When the nickel-gallium pair (Ni_i–Ga_Si) in Si (total magnetic moment 1 μB for q = 0 and 0 μB for q = -1) is calculated with DD-r²SCAN, the configuration-coordinate difference ΔQ between the q = 0 and q = -1 equilibrium geometries is 1.98 amu^½ Å and the max. atomic displacement, 0/-1 is 0.23 Å.
When the ligand transfer F* + Hhfac → hfac* + HF, which hands hfac to a top Ga atom (originally bonded to 3 F and 2 O) on fluorinated β-Ga2O3(010), θ(F) = 11.6 nm⁻² (surface unit cell of 1.37 nm²) is calculated with r²SCAN+rVV10 (remark: this method missed its lab check on barriers; a lower path may exist; a more strongly bound state lies off this path; the surface is metastable, as it has a lower form), the max_(i<j) (Ej − Ei) along the reaction path, including desorption is 0.94 eV.
When SiH3CH3(ads) → SiH2CH3(ads) + H(ads) on Si-terminated tetragonal MoSi2(112), (CH3)3CN-precovered at 2.4 nm⁻² (1.65 nm² surface supercell) is calculated with harmonic transition-state theory on rev-vdW-DF2 (remark: this method missed its lab check on clean surfaces' barriers), the log10 of the forward rate constant in s⁻¹ at 200 °C is -1.2, the log10 of the forward rate constant in s⁻¹ at 300 °C is 0.8, the log10 of the forward rate constant in s⁻¹ at 400 °C is 2.3, the log10 of the reverse rate constant in s⁻¹ at 300 °C, per site at unit coverages is -2.5 and the log10 of the reactive uptake coefficient at 300 °C, excluding site blocking by the layer is -11.7.
When the magnesium-hafnium pair (Mg_Si–Hf_Si) in alpha-quartz SiO2 (space group P3_221) (ground-state configuration in each charge state) is calculated with DFT (r2SCAN) (remark: depends on the cell's size; not checked against measurements), the relaxation volume at charge -1, Fermi level at the top of the valence band is 27.2 Å^3 and the relaxation volume for q = -1, EF at the CBM is 12.3 Å^3.